crystal	symmetry	method	incompressibility [GPa]
Ba3Mo2O6N2	#166	r²SCAN	75
V7Pd	#139	r²SCAN	203
Sr2PdAl3	#194	r²SCAN	56
sodium hexathiohypodiphosphate (Na4P2S6)	#12	r²SCAN	24
Y5ZrP6	#12	r²SCAN	98
SrMg2Au4Zn	#166	r²SCAN	67
Pt2CuZn8	Immm	r²SCAN	119
ZnNiP2O7	#2	r2SCAN+U	119
La12MgNi6	#204	r²SCAN	37
Y4As2TeSe	P2/m	r2SCAN+rVV10	78
CsCr5Te8	C2/m	r2SCAN+rVV10	41
Ba2AgO2F	#166	r²SCAN	50